DFT results

formula  space group  case  method  remark  substitutional energy [eV]
K3Na3Bi2  P3m1  Rb substituting for K (next to 4 Bi, 1 K and 6 Na), 1 in 12  hybrid DFT (HSE06)  -  0.17
Ag2ZnI4 (silver zinc iodide)  No. 31  iron substitutional on zinc, 1 in 4  hybrid DFT (HSE06)  doubtful: it includes the strain energy of another functional's geometry  0.35